Simulation summary

PBEsol run on NiAg₂ [Fmmm, #69] (remark: doubtful) finished: density of states within about 0.4 eV of the Fermi level = 0.781 states/eV per atom
LDA run on wurtzite MgTe [P63mc], (10-10) surface, 8.0 Å film finished: calculated band gap = 2.34 eV [measured: bulk MgTe (β, wurtzite, P63mc): band gap = 3.49 eV (direct)]
PBEsol run on (010) ordered Zr₀.₅Ti₀.₅Si surface [Pmc2₁, #26], 15.5 Å thick layer (remark: doubtful: it includes the strain energy of another functional's geometry) finished: surface energy = 2.63 J/m²
HSE03 run on MoSSe [P6̄m2, #187], arsenic-on-selenium substitution (As_Se), 1/8 substitution (remark: doubtful) finished: net spin moment of the cell = 0.500 μB, largest spin moment on one atom = 0.078 μB